Simulation summary

PBEsol predicts that a Pb substitutional on Sn (Pb_Sn) in ζ′-Au₅Sn (1 in 4) has a substitution energy of 0.6 eV.
HSE06 gives the (0 1 0) surface of Na₄TlI₅ in Immm (13.2 Å film) a computed band gap of 4.2 eV.
PET-OMat-S (machine-learned potential) gives the (0 1 0) surface of VNbO₄ in Pbcn (11.5 Å film) a surface energy of 1.2 J/m2.
PET-OMat-S (machine-learned potential) predicts that RuFeSi in Cmcm has a formation energy of -0.3 eV/atom.
PBEsol predicts that a (110) film of LaAlGe (about 8 Å thick, with Ga for the outermost Al) has a mean distance to the nearest neighbour of 2.676 Å, a height between the outermost atoms of 6.008 Å and a distance from a replaced site to the nearest atom of the rest of the film of 2.508 Å.
r²SCAN+SOC predicts that a Ga substitutional on Al (Ga_Al) (site 1 of 3) in Ca₂MgAu₃Al₄ in C222 (1 in 12) has a substitution energy of 0.3 eV.
DD-r²SCANH predicts that an I substitutional on Cl (I_Cl) (site 1 of 2) in Na₂CaGeCl₆ in R3 (1 in 24) has a computed widest gap near the Fermi level of 6.147 eV and a computed gap between filled and empty levels of 6.147 eV.
r²SCAN predicts that Bi substituting for Te in Ag2HgGeS3Te in Cm (1 in 4) has a lattice constant a of 8.404 Å, a lattice constant b of 7.995 Å, a lattice constant c of 7.198 Å, a mean distance from the doped site to its 4 nearest neighbours of 2.836 Å and a change in volume per atom of -0.079 %.
vdW-DF-cx predicts that the (11-20) surface of KHBr₂ in P6₃/mmc (5.1 Å film) has a computed band gap of 5.4 eV.
r²SCAN gives a neutral Co-on-Al antisite defect (Co_Al) (next to 4 Co and 4 Ta) in TiTaCo₂Al₄ in P4mm (32-atom cell, from the pure elements) a formation energy of 0.8 eV.
PET-OMat-S (machine-learned potential) predicts that TiTaNb₂N₄ in P4mm has an elastic constant C44 of 71.06 GPa, a Poisson's ratio (Hill average) of 0.318, a longitudinal speed of sound in a polycrystal of 7.040 km/s, a transverse speed of sound in a polycrystal of 3.636 km/s and an elastic Debye temperature of 550.5 K.
HSE06 predicts that Li substituting for Ag in Pd3AgZn in C2/m (1 in 6) (remark: doubtful: the cells may differ in a second way, such as a distortion that only some of them made, so their differences needn't come from the stated change) has a density of states within about 0.4 eV of the Fermi level of 0.243 states/eV per atom.